Task: estimate the r²SCAN result for weberite-type NbGd3O7 (C222_1, orthorhombic).
Answer: mean onsite force constant of the gadolinium atoms 208 N/m, mean onsite force constant of the niobium atoms 443 N/m and mean onsite force constant of the oxygen atoms 180 N/m